langasite Ba<sub>3</sub>Fe<sub>3</sub>TaSi<sub>2</sub>O<sub>14</sub>, T = 300 K by r2SCAN+U -> median mean free path of heat-carrying phonons 25 nm, thermal-conductivity-weighted median phonon group velocity 2.4 km/s, median lifetime of the phonons responsible for heat conduction 7.6 ps
ordered Hf<sub>0.5</sub>Zr<sub>0.5</sub>O<sub>2</sub> in P2<sub>1</sub>/c, T = 300 K by r2SCAN meta-GGA -> median mean free path of heat-carrying phonons 32 nm, thermal-conductivity-weighted median phonon group velocity 3.4 km/s, median lifetime of the phonons responsible for heat conduction 10 ps
Hf<sub>5</sub>Te<sub>4</sub> in I4/m, T = 600 K by r2SCAN meta-GGA -> median mean free path of heat-carrying phonons 16 nm, thermal-conductivity-weighted median phonon group velocity 1.7 km/s, median lifetime of the phonons responsible for heat conduction 8.5 ps
A-site-ordered perovskite YMn3Al4O12, at 600 K by r2SCAN+U -> median mean free path of heat-carrying phonons 21 nm, thermal-conductivity-weighted median phonon group velocity 4.5 km/s, median lifetime of the phonons responsible for heat conduction 4.8 ps